{"compound": "trigonal Li5BeZnGe2", "space_group": "P3m1", "method": "DFT (r2SCAN)", "magnetization M [μB per atom]": 0.0}